| crystal | symmetry | case | theory | remark | energy of substitution [eV] |
|---|---|---|---|---|---|
| lanthanum bismuth selenide La3BiSe2 | P-3m1, no. 164 | Te_Se center, substitution level 1/8 | r2SCAN+D4 | - | 0.87 |
| TiO2 | P3121 | Cl substituting for O, 1 in 18 | MACE-MPA-0+D3(BJ) (machine-learned potential) | - | 2.25 |
| Rh-Zn-Sn compound Rh2ZnSn4 | R-3m, no. 166 | Ga_Zn center, substitution level 1/4 | r2SCAN+SOC | - | -0.19 |
| In5AlNP5 | P1, no. 1 | C_N center, substitution level 1/4 | PBEsol+D3 | doubtful: it includes the strain energy of another functional's geometry | 2.68 |
| Y-Ag-Zn-Al compound Y2AgZn4Al3 | C222, no. 21 | Co_Zn center (site 2 of 3), substitution level 1/12 | BEEF-vdW | doubtful: it includes the strain energy of another functional's geometry | 0.07 |
| Pb6SSeTe4 | P1, no. 1 | In_Pb center (next to 2 S and 4 Te), substitution level 1/18 | HSE06 | doubtful: it includes the strain energy of another functional's geometry | 0.65 |
| In2NP | P3m1, no. 156 | C_P center (site 1 of 2), substitution level 1/8 | LDA | doubtful: it includes the strain energy of another functional's geometry | 2.41 |
| stannite copper cadmium germanium selenide | - | Zn_Cu center, substitution level 1/8 | HSE06 | doubtful: it includes the strain energy of another functional's geometry | 0.32 |
| A15 Ti3Au | - | Ru_Ti center, substitution level 1/24 | r2SCAN | - | -0.59 |
| Cu2AsO4 | I41/amd | P substituting for As, 1 in 4 | r2SCAN | - | -3.56 |
| In7GaTe4Se4 | Pm, no. 6 | Bi_Te center (site 1 of 4), substitution level 1/8 | r2SCAN+D4 | doubtful: it includes the strain energy of another functional's geometry | 1.54 |
| orthorhombic copper zinc silicon selenide | - | C_Si center, substitution level 1/4 | r2SCAN | - | 4.07 |